{"compound": "combined attack of HF(aq) and H3O⁺(aq) that cleaves the Si–N bond in silicon nitride modeled as the cluster Si(NHSiH3)(NH2)2-NHSiH3", "system": "associative alternative to the most favorable pathway found, 1 M etchant as a preformed complex, 3 added explicit waters", "method": "ωB97M-V/SMD//B3LYP-D4", "remark": "this method missed its lab check; ωB97M-V's Si-N barriers are far below those from measured etch rates", "largest free energy barrier at 25 °C measured from the reactants or any preceding minimum [kJ mol⁻¹]": 56.1}
{"compound": "rutile SnO2", "space_group": "P42/mnm", "system": "iron incorporated on the tin sublattice (Fe_Sn), charge -1, spin 5/2, about D2h symmetry, nucleus: Sn with 6 O at 2.06 to 2.07 Å, 5.86 Å from the atom with the most spin, mean of 4 alike", "method": "PBEsol on HSE06 geometries", "remark": "the isotropic part lacks core polarization", "isotropic component of the tin-119 hyperfine tensor [MHz]": -0.83, "anisotropic part (A∥ − a)/2 of the ¹¹⁹Sn hyperfine interaction [MHz]": -0.14}
{"compound": "CF3COOH adsorbed on bare α-Al2O3(0001)", "system": "coverage 0.73 per nm², intact", "method": "RPBE-D3//r²SCAN+rVV10", "remark": "not checked against measurements; at best metastable, as a reacted form is lower in r2SCAN+rVV10; a bond of the surface opens", "adsorption energy E_ads (negative = exothermic) [eV]": -0.81}
{"compound": "4H-SiC", "system": "oxygen–carbon complex (O_i–C_Si), 4H polytype, charge 0, C1 symmetry, local vibrational mode: the highest of 6, an asymmetric C-O-Si stretch", "method": "r²SCAN", "proportion of the vibrational mode's kinetic energy localised on the oxygen of the defect": 0.59, "fractional contribution to the mode kinetic energy from a C neighbour 1.41 Å away from the O of the defect": 0.34, "fractional contribution to the mode kinetic energy from a Si neighbour 1.61 Å away from the O of the defect": 0.04, "tilt of the defect O atom's oscillation direction away from the c-axis [°]": 9}
{"compound": "TaP", "space_group": "I41md", "system": "self-supporting film (orientation (001), thickness 1.14 nm), thickness: 8 atomic layers, surfaces: nonequivalent, top termination: Ta, temperature: 300 K, current direction: less conductive in-plane <100>", "method": "PBEsol on rescaled r²SCAN geometries", "remark": "not checked against measurements; functionals differ widely on its moments", "ballistic conductance normalised to width [G₀/nm]": 6.49, "area-normalized ballistic conductance [×10¹⁵ S/m²]": 0.444, "ballistic conductance per area normalized to the bulk value": 8.71, "conductivity normalised by its bulk value at the same constant τ": 4.87}
{"compound": "gas-phase negative ion formation via e⁻ + MnH(CO) → Mn(CO)⁻ + H", "method": "ωB97M-V//ωB97X-D3(BJ)", "remark": "not checked against measurements; spin-contaminated", "thermochemical threshold E_th(0 K) [eV]": 1.99}
{"compound": "Si(110) slab with H atoms on the remaining surface sites", "system": "band of the Si-H stretch of SiH bonded to three Si (2 modes per cell) at the reacting site after the step Cl* + H* → HCl(g) (at two bonded surface atoms (Ge-Cl and Ge-H)), computational cell 1.3 nm² in area", "method": "rev-vdW-DF2", "remark": "the product may have lower forms", "harmonic freq. (intensity-weighted avg.) [cm^-1]": 2064}
{"compound": "elementary step COOH* → CO2* + H* at the Al/Sc-terminated (111) surface of Al3Sc", "method": "optB88-vdW//rev-vdW-DF2", "remark": "not checked against measurements", "surface reaction energy ΔE, each adsorbate in its own cell [eV]": -0.96}
{"compound": "Si at the Σ3 (112)[1-10] symmetric tilt grain boundary of bcc Mo", "system": "A = 0.73 nm² per solute", "method": "r²SCAN", "remark": "not checked against measurements", "free-surface segregation energy, ΔE_seg^FS, relative to substitutional solute in bulk Mo, with the solute where cleavage leaves it (negative = segregation favored) [eV]": -1.41}
{"compound": "gas-phase reaction Al(C2H5)2Cp → AlH(C2H5)Cp + C2H4", "method": "CCSD(T)//PBE0-D3(BJ)", "remark": "the same calculation in ωB97M-V missed its lab check on main-group barriers", "ΔH‡ at 298 K for one step [kJ mol⁻¹]": 161.6}
{"compound": "transfer of the cyclopentadienyl ring from adsorbed CpAl(N(CH3)2)2 to the Al/Ir-terminated IrAl(110) surface to leave adsorbed Al(N(CH3)2)2", "method": "r²SCAN+rVV10//rev-vdW-DF2", "remark": "the same calculation in rev-vdW-DF2 missed its lab check; the barrier may be too low, as DFT didn't follow the whole path", "transition-state energy relative to the adsorbed reactant [eV]": 0.60, "apparent activation energy relative to the gas-phase reactant [eV]": -3.61}
{"compound": "gas-phase reaction AlMe2(StBu) → AlMe2 + StBu", "method": "a collision-limit estimate on CCSD(T)//PBE0-D3(BJ)", "remark": "not checked against measurements", "maximum possible log10 k∞ at 200 °C, k∞ in s⁻¹": -23.6, "maximum possible log10 k∞ at 300 °C, k∞ in s⁻¹": -16.2, "maximum possible log10 k∞ at 400 °C, k∞ in s⁻¹": -10.9}
{"compound": "2H-WSe2", "space_group": "P63/mmc", "system": "barium incorporated on the tungsten sublattice (Ba_W)", "method": "r²SCAN+rVV10", "remark": "this charge state isn't settled", "nearest-neighbour Ba–Se distance, charge state 0 [angstrom]": 2.82, "Δr(Ba) from the lattice site, q = 0 [angstrom]": 0.36}
{"compound": "splitting of a free MnBr(CO)2 molecule into neutral Mn(CO)2 and Br fragments", "method": "PBE0-D3(BJ)//ωB97X-D3(BJ)", "remark": "not checked against measurements", "0 K bond dissociation energy [eV]": 3.57}
{"compound": "OH-terminated amorphous HfO2 (6.7 OH nm⁻²)", "system": "methanesulfonic acid adsorbed, 1.19 nm² of surface per supercell", "method": "transition-state theory on ωB97M-V//r²SCAN+rVV10", "remark": "not checked against measurements; one patch of a glass that a learned potential made", "Arrhenius activation energy of molecular desorption at 250 °C [eV]": 1.15, "log10(k_des/s⁻¹) for molecular desorption at 150 °C": 4.1, "log10(k_des/s⁻¹) for molecular desorption at 250 °C": 6.7, "log10(k_des/s⁻¹) for molecular desorption at 350 °C": 8.5, "log10(k_des/s⁻¹) for molecular desorption at 450 °C": 9.8}
{"compound": "gaseous OsF6⁺", "system": "cation of: osmium hexafluoride", "method": "ωB97M-V//ωB97X-D3(BJ)", "ground-state multiplicity": 2}